Formula & Space group & Functional & Calculated band-gap energy [eV] \\
\hline
LaCoTeO₆ & P312 & HSE06 hybrid DFT & 4.5 \\
SrLa₂O₄ & Pnma & r2SCAN meta-GGA & 3.7 \\
C16H20B2N2 & P21/c & r²SCAN+D4 & 1.8 \\
Li₃PbBi₃ZnCl₁₆ & P2 & r²SCAN+rVV10 & 3.7 \\
La2Hf2O5S2 & I4/mmm & HSE06 hybrid DFT & 3.3 \\
In2BrCl2 & P4/mmm & r²SCAN+rVV10 & 0.0 \\
CsMnH₃ & P6₃/mmc & HSE06 hybrid DFT & 2.4 \\
ordered Mg₀.₂Cd₀.₈S & I4̄ & DD-RSH-CAM with spin-orbit coupling & 3.2 \\